{"formula": "RhCo5Ni2", "sg": "Pmmn", "case": "(100) face, 6.0 Å film", "xc": "GGA-PBEsol", "γ_surf [J m-2]": 2.44}